| Compound | Case | Method | Remark | Result |
|---|---|---|---|---|
| Si(111), with one Cl on each top Si atom | recoil ejection of SiCl from the surface, kick 50° from the outward normal at a random open azimuth to the group SiCl as a whole, which has 3 Si-Si bonds to the surface and whose Si lies 2.06 Å below the highest atom, 1.15 nm² cell at 0 K | r2SCAN+rVV10 on r2SCAN geometries | the same calculation in r2SCAN missed its lab check on differences between elements' cohesive energies | neutral SiCl removal energy at frozen geometry 6.44 eV |
| α-cristobalite SiO2(101) with 4.9 Si-H per nm² | recoil ejection of H from the surface, hydrogen at the very top of the slab, attached through 1 H–Si bond, recoiling perpendicularly outward, 0 K, 1.63 nm² cell | r2SCAN+rVV10 on r2SCAN geometries | not checked against measurements | unrelaxed removal energy of neutral H (all atoms fixed) 4.30 eV |